With DFT (r2SCAN), we obtain for MgCu2-type Al2Lu a density of states within about 0.2 eV of the Fermi level of 0.542 states/eV per atom.